Calculated properties

MnAl6Sn2 (P-62m) was studied in MACE-MPA-0 (machine-learned potential), where its V/N equals 18.4 Å^3/atom.